Computed values

Formula  Case  Functional  Remark  Result
chlorine diffusion along the coincidence-site-lattice interface between iridium (111) and titanium-terminated TiN(111)  matched at 16:13 surface cells, rotated by 13.9°, TiN strained by 0.8% and 0.8%  r2SCAN  this method missed its lab check; an idealized interface  Q ∥ [-101] (incl. any defect formation) 3.83 eV; Q ∥ [1-21] (incl. any defect formation) 3.83 eV; activation energy difference relative to bulk diffusion, along the easiest direction 0.63 eV; Q_gb,min − Q_bulk + E_seg -1.53 eV
Mg diffusion along the Σ5 (210)[001] symmetric tilt grain boundary in fcc Cu  -  RPBE  the same calculation in r2SCAN missed its lab check  Q ∥ [001] (incl. any defect formation) 1.13 eV; Q ∥ [1-20] (incl. any defect formation) 1.13 eV
N diffusion along the Σ7 (0001) twist grain boundary in hcp Ru  -  PBEsol  the same calculation in r2SCAN missed its lab check  Q ∥ [3-1-20] (incl. any defect formation) 1.76 eV; Q ∥ [-15-40] (incl. any defect formation) 1.76 eV; activation energy difference relative to bulk diffusion, along the easiest direction 0.69 eV; Q_gb,min − Q_bulk + E_seg -0.82 eV
grain boundary diffusion of Cl along the Σ3(111)[1-10] symmetric tilt boundary of fcc Rh  -  r2SCAN  this method missed its lab check  Q ∥ [1-10] (incl. any defect formation) 2.22 eV; Q ∥ [11-2] (incl. any defect formation) 2.22 eV; activation energy difference relative to bulk diffusion, along the easiest direction -0.51 eV; Q_gb,min − Q_bulk + E_seg -0.61 eV
intragranular diffusion of N in bulk Ir  -  RPBE  the same calculation in r2SCAN missed its lab check  activation energy of diffusion, E_a, with any defect formation energy included 2.01 eV
H in bcc W (lattice diffusion)  -  r2SCAN  this method missed its lab check  activation energy of diffusion, E_a, with any defect formation energy included 0.22 eV
Ru diffusion along the Σ5 (310)[001] symmetric tilt grain boundary in bcc Mo  -  PBEsol  the same calculation in r2SCAN missed its lab check  Q ∥ [001] (incl. any defect formation) 2.31 eV; Q ∥ [1-30] (incl. any defect formation) 2.31 eV; activation energy difference relative to bulk diffusion, along the easiest direction -1.45 eV; Q_gb,min − Q_bulk + E_seg -2.11 eV